Q: What does HSE06 + SOC give for Zn0.3125Mg0.6875S0.625Se0.375/GaAs0.25P0.625Sb0.125 on a (110) Ge substrate (remark: this method failed a lab check: barrier for electrons)?
A: The electron barrier from the first layer into the second is -0.094 eV.

Q: What does r2SCAN+rVV10 with HSE06 band edges give for an I-42d AgInSe2(110)/Pnma PbCl2(101) junction?
A: The valence offset (film less substrate) is 2.35 eV.

Task: estimate the r2SCAN+rVV10 result for F-43m BP(111)B on P63/mmc MoS2(0001).
Answer: work of separation 0.53 J/m², shortest distance across 1.97 Å and interface dipole 0.51 eV

Q: What does r2SCAN+rVV10 give for Pb(111) on AlF3(11−20) (rhombohedral trifluoride structure)?
A: The spacing is 2.94 Å.

Q: What does r2SCAN with HSE06 band edges give for TiNi2Ga on BP(110) (remark: this method failed its lab check)?
A: The electron barrier is 1.35 eV and the hole barrier is 0.60 eV.

Q: What does r²SCAN give for the GaN(10-10)/V3Ge interface?
A: The interface energy is 1.80 J/m².

Task: estimate the r²SCAN result for the InGaP2(001)/Mo2C interface.
Answer: interface energy 1.41 J/m²

Task: estimate the r2SCAN+rVV10 result for the interface between Sn(100) and ZrSiO4(101) (remark: this method failed a lab check: a work of adhesion's change between two substrates).
Answer: work of separation 0.77 J/m², work of adhesion (at most twice the metal's surface energy) 0.77 J/m² and contact angle 73 degrees

Q: What does r2SCAN+rVV10 give for the Fm-3m CaF2(111)/Fm-3m NiSi2(111) interface (remark: this method missed its lab check)?
A: The static permittivity of the film along the normal is 6.90.

Task: estimate the r²SCAN result for the GaN(10-10)/YSn3 interface.
Answer: interface energy 0.40 J/m²

Task: estimate the r2SCAN with HSE06 band edges result for PdSn on CdTe(001) (remark: this method failed its lab check).
Answer: electron barrier 0.47 eV and hole barrier 0.77 eV

Task: estimate the r2SCAN+rVV10 with HSE06 band edges result for Zn(0001) on MgSiN2(100) (β-NaFeO2 structure).
Answer: electron barrier 3.17 eV

Task: estimate the r2SCAN+rVV10 result for the interface between CoAl(110) and Ti-terminated Ti2SnC(0001).
Answer: work of separation 4.61 J/m², work of adhesion (at most twice the metal's surface energy) 4.61 J/m², contact angle 43 degrees and spacing 2.27 Å

Task: estimate the HSE06 + SOC result for GaSb/AlxGa1−xSb (x = 0.8125) on a (001) Al0.8125Ga0.1875Sb substrate.
Answer: electron barrier from the first layer into the second 0.527 eV, hole barrier from the first layer into the second 0.419 eV, calculated first layer's gap 0.496 eV and calculated second layer's gap 1.442 eV

Q: What does r²SCAN give for a film of Ba3Au on HfO2 (remark: a learned potential made the glass)?
A: The work function of the parted electrode is 2.311 eV.

Task: estimate the r²SCAN result for the Si(111)/NiSi2 interface, with interfacial W.
Answer: interface energy 0.72 J/m²

Q: What does r2SCAN+rVV10 give for the interface between W(110) and LaPO4(010)?
A: The spacing is 2.18 Å.

Q: What does r2SCAN with HSE06 band edges give for Ta2Si on 6H-SiC(000-1) (remark: this method failed its lab check)?
A: The electron barrier is 1.07 eV and the hole barrier is 1.84 eV.

Q: What does r2SCAN+rVV10 give for the C2/m Al2O3(100)/Fm-3m Pt(100) interface (remark: an idealized interface; this method failed its lab check)?
A: The inverse interface capacitance with relaxed ions is -2.2 m²/F and the added equivalent oxide thickness with relaxed ions is -0.8 Å.

Task: estimate the r2SCAN+rVV10 with HSE06 band edges result for a F-43m InAs(110)/P-4m2 InGaSb2(100) [zincblende (110)] junction, coincidence cell 3 (remark: this method missed its lab check).
Answer: valence offset (film less substrate) -0.66 eV and conduction offset (film less substrate) -0.48 eV

Task: estimate the r2SCAN+rVV10 result for the P6422 TaSi2(10-10)/Fm-3m SrTe(100) interface.
Answer: shortest distance across 2.78 Å and interface dipole 0.71 eV

Task: estimate the a dielectric-dependent hybrid + SOC result for KNbO3/SrSnO3 on a (001) SrZr0.5Hf0.5O3 substrate (remark: this method failed a lab check: barrier for electrons).
Answer: electron barrier from the first layer into the second 0.546 eV

Q: What does r2SCAN+rVV10 with HSE06 band edges give for an I-42d ZnSnAs2(110)/Pm-3m UO3(110) junction?
A: The valence offset (film less substrate) is 1.92 eV and the conduction offset (film less substrate) is 0.23 eV.

Task: estimate the r2SCAN+rVV10 result for PtSTe on HfS2 (remark: unreliable, as it has next to no gap).
Answer: binding energy 14.66 meV/Å², spacing 3.558 Å and interface dipole -0.209 eV

Q: What does r2SCAN+rVV10 give for F-43m InP(110) on I4/mmm Bi2O2Se(103)?
A: The work of separation is 0.88 J/m², the shortest distance across is 2.16 Å and the interface dipole is 0.32 eV.

Q: What does r2SCAN+rVV10 give for the Fm-3m Ir(111)/I-42m Ag2BaGeS4(110) interface?
A: The shortest distance across is 2.31 Å and the interface dipole is 1.48 eV.

Q: What does r2SCAN+rVV10 give for the P63/mmc Ta2AlC(0001)/P-4m2 Si3Ge(112) [diamond structure (110)] interface (remark: this method failed a lab check: work of separation)?
A: The work of separation is 4.12 J/m².

Task: estimate the r²SCAN result for ScSi on H-terminated diamond(111).
Answer: interface energy 0.36 J/m²

Q: What does r2SCAN+rVV10 give for R-3 ZnTiO3(0001) on Pnma SrCaSi(100)?
A: The work of separation is 2.31 J/m², the shortest distance across is 2.39 Å and the interface dipole is 1.57 eV.

Task: estimate the r2SCAN+rVV10 result for the Fm-3m ScAs(100)/Pm-3m AuZn(111) interface.
Answer: work of separation 1.32 J/m², shortest distance across 2.38 Å and contact potential -0.10 eV

Task: estimate the HSE06 + SOC result for AlxGa1−xN (x = 0.3125)/InxGa1−xN (x = 0.125) on a (0001) GaN substrate.
Answer: electron barrier from the first layer into the second -0.711 eV, calculated first layer's gap 3.795 eV and calculated second layer's gap 2.746 eV

Q: What does r2SCAN+rVV10 give for the I4122 CdAs2(100)/R-3m Bi2Se3(0001) interface?
A: The work of separation is 0.29 J/m², the shortest distance across is 2.76 Å and the interface dipole is -0.33 eV.